Computed values

With DD-RSH-CAM, we obtain for Nb on Pb's site in galena (PbS) (Fm-3m) (remark: this charge state isn't settled) a nearest-neighbor Nb-S distance (charge state +3) of 2.46 Å, a Δr(Nb) from the lattice site, q = +3 of 0.00 Å, a nearest-neighbor Nb-S distance (charge state +2) of 2.53 Å and a Δr(Nb) from the lattice site, q = +2 of 0.00 Å.